Simulation summary

GGA-PBEsol run on Mg2AgAu (Fm-3m) finished: isotropic Poisson ratio (VRH) = 0.327
GGA-PBEsol run on CsCl-type CuSc finished: isotropic Poisson ratio (VRH) = 0.310, v_L (polycrystal) = 5.346 km s⁻¹, transverse acoustic velocity v_T in polycrystalline form = 2.807 km s⁻¹, Debye temperature derived from elastic moduli = 367.0 K